First-principles data

a-InGaZnO4, O atom (neighbours Ga at 1.77 Å (which has 3 O), Ga at 1.88 Å (5 O), Zn at 2.00 Å (4 O); 3.02 Å from the defect) at an O vacancy (charge +1; the missing O was bonded to 2 Ga and 1 Zn; nearest metals Ga at 1.8 Å, Ga at 1.8 Å, Zn at 2.4 Å, Ga at 3.9 Å and In at 3.9 Å) by LAK on r2SCAN geometries (remark: not checked against measurements; a learned potential made the glass; this form is never the stable one in HSE06) -> ¹⁷O a_iso -29.5 MHz, ¹⁷O hyperfine tensor eigenvalue closest to zero -16.7 MHz, intermediate-magnitude principal value of the ¹⁷O hyperfine tensor -17.4 MHz, ¹⁷O hyperfine tensor eigenvalue of greatest magnitude -54.5 MHz